With DFT-r2SCAN, we obtain for RuCoNiAl3 intermetallic (P4mm) a min. optical phonon freq. at Γ (imag. as negative) of 143.5 cm^-1.